Simulation summary

Compound	System	Method	Remark	Result
thermal ALD of RuSi on Ru/Si-terminated CsCl-type RuSi(110) from RuCp2, then SiH2I2	doses: 10 Pa for 2 s then 100 Pa for 10 s, with 5 s purges	a mean-field microkinetic model on r2SCAN+rVV10//rev-vdW-DF2 (worse than guessing on published processes)	this model missed its lab check; growth from the precursor alone may be false; the model has no sink for the precursor's carbon, so any that stays limits growth; some by-products' volatility is assumed; no growth of RuSi, with solid SiC favoured; that may be false, as this functional puts deposition too far uphill	net per-cycle Ru growth at 100 °C 0.00 atoms/nm²; net per-cycle Si growth at 100 °C 0.00 atoms/nm²; net per-cycle Ru growth at 200 °C 0.00 atoms/nm²; net per-cycle Si growth at 200 °C 0.00 atoms/nm²; net per-cycle Ru growth at 300 °C 0.00 atoms/nm²; net per-cycle Si growth at 300 °C 0.00 atoms/nm²
thermal ALD of Ru on Ru(0001) from Ru(cymene)(chd), then HCHO	doses: 10 Pa for 2 s then 100 Pa for 10 s, with 5 s purges, chd: 1,3-cyclohexadiene, cymene: p-cymene	a mean-field microkinetic model on r2SCAN+rVV10//rev-vdW-DF2 (worse than guessing on published processes)	this model missed its lab check; the model has no sink for the precursor's carbon, so any that stays limits growth; no growth of Ru, with solid C favoured; that may be false, as this functional puts deposition too far uphill	net per-cycle Ru growth at 100 °C 0.00 atoms/nm²; net per-cycle Ru growth at 300 °C 0.00 atoms/nm²; net per-cycle Ru growth at 400 °C 0.00 atoms/nm²